{"formula": "CsMnMo2O8", "sg": "No. 12", "xc": "r2SCAN+U", "site-averaged Mn spin moment (incl. induced contributions) [Bohr magnetons]": 4}